Calculated properties

DFT (PBEsol) predicts that the band of the O-H stretch of weakly hydrogen-bonded OH bonded to Si (the higher in wavenumber of 2 such; 2 modes per cell) at the reacting site before the step O-H* + HfCp2Me2 → O-Hf(C5H5)2Me* + CH4 on alpha-cristobalite SiO₂ (101) surface carrying 4.9 × 10¹⁴ single silanols/cm² (1.6 nm² cell) (remark: not checked against measurements; rough, from few k-points) has an IR intensity per cell summed over both in-plane directions of 780 km/mol. G0W0@ωB97X-D3(BJ)//ωB97X-D3(BJ) gives gaseous WO2(OiPr)2 (name: diisopropoxodioxotungsten) (remark: not checked against measurements) an E_B of occupied level 1 (numbered from the HOMO, degenerate levels grouped) of 10.7 eV, an E_B of occupied level 2 (numbered from the HOMO, degenerate levels grouped) of 11.1 eV, an E_B of occupied level 3 (numbered from the HOMO, degenerate levels grouped) of 11.5 eV, an E_B of occupied level 4 (numbered from the HOMO, degenerate levels grouped) of 11.8 eV, an E_B of occupied level 5 (numbered from the HOMO, degenerate levels grouped) of 12.6 eV and an E_B of occupied level 6 (numbered from the HOMO, degenerate levels grouped) of 13.1 eV.